{"formula": "ThSbTe", "sg": "P4/nmm", "xc": "DFT-r2SCAN", "electronic density of states near the Fermi level (within about 0.2 eV) [states/eV per atom]": 0.439}